First-principles data

HCOOH* → HCOO* + H* on Ru(0001) precovered with 5.9 Cl/nm², supercell area of 1.02 nm²; rev-vdW-DF2 (remark: this method missed its lab check on clean surfaces' barriers; any barrier to entering the layer is left out); energy of the transition state relative to the gas-phase reactant: -0.46 eV
α-cristobalite SiO2(101) surface with 4.9 single silanol groups per nm², band of the bend of OH bonded to Si (mixed with the Si-O stretch of OH bonded to Si; motion of the slab's own bonds; 3 modes per cell) at the reacting site before the step O-HfBr3* + H2O → O-HfBr2(OH)* + HBr (earlier: HfBr4 binds at O-H and loses Br as HBr), 1.6 nm² surface cell; DFT-PBEsol (remark: such values missed their lab check in r2SCAN+rVV10; less sure, as it couples to atoms that were held); harmonic wavenumber (intensity-weighted mean): 860 cm-1
MoF5* → MoF4* + F* on Mo(110) precovered with 10.7 F/nm², supercell area of 1.12 nm²; rev-vdW-DF2 (remark: this method missed its lab check on clean surfaces' barriers; the layer has a lower arrangement that the search missed; the layer rearranges into a higher form than its reference, and a lower one may exist); energy of the transition state relative to the gas-phase reactant: -2.41 eV; energy of the transition state less that on the clean surface, both relative to the gas: 1.50 eV
bare Al(111), ordered monolayer of the carboxylic acid C12H22O2 (R-COOH → RCOO* + ½ H2, R = undec-10-enyl), 3.63 molecules per nm², 1 per cell; r²SCAN+rVV10 on rev-vdW-DF2 geometries (remark: not checked against measurements; a thicker slab binds a little more weakly); reaction energy per molecule (from the uncoated surface and the gas, negative if favourable): -2.59 eV
an O vacancy near the interface of amorphous SiO2 on β-Ga2O3(010), 3.1 Å into the amorphous SiO2 from interface 1, at a site bonded to 2 Si; DFT-HSE06 (remark: one site in one model; a nearby site is lower; a lower state of another sort isn't counted; this method missed its lab check); transition level above valence band of β-Ga2O3 (+2/0): 2.11 eV; transition level below conduction band of β-Ga2O3 (+2/0): 2.08 eV; transition level above valence band of amorphous SiO2 (+2/0): 2.52 eV; transition level below conduction band of amorphous SiO2 (+2/0): 4.95 eV
clean tantalum (110) surface, ordered monolayer of the carboxylic acid C7HF5O2 (R-COOH → RCOO* + ½ H2, R = pentafluorophenyl), packing density 3.72 molecules/nm², 2 per supercell; BEEF-vdW on rev-vdW-DF2 geometries (remark: this kind of calculation missed its lab check; such changes were mostly too negative; a carboxylate has bent over, and binds through its carbon too); change in work function on coating: 0.22 eV
non-crystalline In-Zn oxide of metal composition In:Zn = 1:3, In atom (bonded to 5 O; 2.87 Å from the defect) at interstitial H (charge -1; as a hydroxyl; nearest metals Zn at 2.5 Å, Zn at 2.6 Å, Zn at 2.7 Å, Zn at 2.7 Å and In at 2.9 Å); DFT-r2SCAN (remark: such values missed their lab check, which had only other elements; a learned potential made the glass; it may ionize in a larger cell; metals trap two of the electrons, and in HSE06 such forms are almost never as stable as charge +1; includes a lasting rearrangement of the glass); quadrupole coupling C_Q of ¹¹⁵In: -154 MHz; field-gradient asymmetry η: 0.27
Pd2Si (P-62m), dissolved Sb, rich limits set by the pure elements or spontaneous vacancies, ignoring other compounds; RPBE on r²SCAN geometries (remark: not checked against measurements; a lower, disordered structure isn't counted; this route is in doubt); equilibrium activation energy of diffusion as an interstitial, from its most stable site (Pd-rich): 5.06 eV; equilibrium activation energy of diffusion as an interstitial, from its most stable site (Si-rich): 3.10 eV